Simulation summary

Crystal, Symmetry, Theory, Result, experiment
MgBe₂Br₆, "C2/c, no. 15", r²SCAN+rVV10 shifted to the HSE06 gap, long-wavelength index of refraction 1.81; electronic dielectric constant 3.26; refractive index at 589 nm 1.84; Δn(λ → ∞) 0.017; birefringence Δn at 589 nm 0.017; Abbe number (νd) 38, -
Zn₂MnWN₄, "I-42m, no. 121", r²SCAN shifted to the HSE06 gap, long-wavelength index of refraction 2.57; electronic dielectric constant 6.63; refractive index at 589 nm 2.74; Δn(λ → ∞) 0.088; birefringence Δn at 589 nm 0.113; direct absorption onset at α = 1 μm⁻¹ 2.86 eV, -
orthorhombic cesium sulphate, -, r²SCAN shifted to the HSE06 gap, long-wavelength index of refraction 1.60; electronic dielectric constant 2.56; refractive index at 589 nm 1.61; Δn(λ → ∞) 0.001; birefringence Δn at 589 nm 0.001; Abbe number (νd) 73, refractive index 1.56 (at 589 nm)
SrPb4S5, Immm, r²SCAN shifted to the HSE06 gap+SOC, long-wavelength index of refraction 3.54; electronic dielectric constant 12.6; refractive index at 589 nm 4.30; Δn(λ → ∞) 0.284; birefringence Δn at 589 nm 0.653; direct absorption onset at α = 1 μm⁻¹ 0.95 eV, -
C₆H₆NO₅P, "Fdd2, no. 43", r²SCAN+rVV10 shifted to the HSE06 gap, long-wavelength index of refraction 1.72; electronic dielectric constant 2.97; refractive index at 589 nm 1.76; Δn(λ → ∞) 0.152; birefringence Δn at 589 nm 0.165; Abbe number (νd) 30, -
SrCaMnTe₃, "Cmcm, no. 63", r²SCAN+rVV10 shifted to the HSE06 gap, long-wavelength index of refraction 2.55; electronic dielectric constant 6.48; refractive index at 589 nm 2.81; Δn(λ → ∞) 0.022; birefringence Δn at 589 nm 0.074; direct absorption onset at α = 1 μm⁻¹ 2.63 eV, -
Li₂Mg₃TiO₆, "C2/m, no. 12", r²SCAN shifted to the HSE06 gap, long-wavelength index of refraction 1.89; electronic dielectric constant 3.59; refractive index at 589 nm 1.93; Δn(λ → ∞) 0.062; birefringence Δn at 589 nm 0.070; Abbe number (νd) 31, -
sodium strontium orthoborate, "P2₁/c, no. 14", r²SCAN shifted to the HSE06 gap, long-wavelength index of refraction 1.66; electronic dielectric constant 2.75; refractive index at 589 nm 1.67; Δn(λ → ∞) 0.041; birefringence Δn at 589 nm 0.043; Abbe number (νd) 62, -
CaNi₂(PO₄)₂, "C2/c, no. 15", r²SCAN+U shifted to the HSE06 gap, long-wavelength index of refraction 1.71; electronic dielectric constant 2.91; refractive index at 589 nm 1.72; Δn(λ → ∞) 0.015; birefringence Δn at 589 nm 0.016; Abbe number (νd) 52, -
BaPbMnSe₃, "Cmcm, no. 63", r²SCAN+rVV10 shifted to the HSE06 gap, long-wavelength index of refraction 2.69; electronic dielectric constant 7.23; refractive index at 589 nm 3.00; Δn(λ → ∞) 0.140; birefringence Δn at 589 nm 0.344; direct absorption onset at α = 1 μm⁻¹ 2.21 eV, -
Mn₂VO₆, "P4₂/mnm, no. 136", r²SCAN+U shifted to the HSE06 gap, long-wavelength index of refraction 3.02; electronic dielectric constant 9.14; refractive index at 589 nm 2.78; Δn(λ → ∞) 0.013; birefringence Δn at 589 nm 0.900; direct absorption onset at α = 1 μm⁻¹ 1.69 eV, -
TiSn₂O₄, "P4₂/mbc, no. 135", r²SCAN shifted to the HSE06 gap, long-wavelength index of refraction 2.45; electronic dielectric constant 6.00; refractive index at 589 nm 2.69; Δn(λ → ∞) 0.039; birefringence Δn at 589 nm 0.027; direct absorption onset at α = 1 μm⁻¹ 2.01 eV, -
C14H16N2OS, P21, r²SCAN+rVV10 shifted to the HSE06 gap, long-wavelength index of refraction 1.78; electronic dielectric constant 3.15; refractive index at 589 nm 1.83; Δn(λ → ∞) 0.160; birefringence Δn at 589 nm 0.209; Abbe number (νd) 16, -
C₁₀H₁₈MgN₁₂O₆, "P-1, no. 2", r²SCAN+rVV10 shifted to the HSE06 gap, long-wavelength index of refraction 1.75; electronic dielectric constant 3.07; refractive index at 589 nm 1.80; Δn(λ → ∞) 0.465; birefringence Δn at 589 nm 0.538; Abbe number (νd) 20, -
C₁₂H₂₄MnN₆O₈, "P-1, no. 2", r²SCAN+rVV10 shifted to the HSE06 gap, long-wavelength index of refraction 1.63; electronic dielectric constant 2.67; refractive index at 589 nm 1.66; Δn(λ → ∞) 0.238; birefringence Δn at 589 nm 0.264; Abbe number (νd) 28, -
NaSrAsO₄, "Pnma, no. 62", r²SCAN shifted to the HSE06 gap, long-wavelength index of refraction 1.62; electronic dielectric constant 2.63; refractive index at 589 nm 1.64; Δn(λ → ∞) 0.022; birefringence Δn at 589 nm 0.023; Abbe number (νd) 54, -